Computed values

r²SCAN gives the (1 1 0) Nb$_5$Cu surface [P4/mmm] (9.3 Å thick layer) an average nearest-neighbor distance ⟨d$_{NN}$⟩ of 2.724 Å, a slab thickness between the outermost nuclei of 7.085 Å and a shortest interatomic distance of 2.702 Å.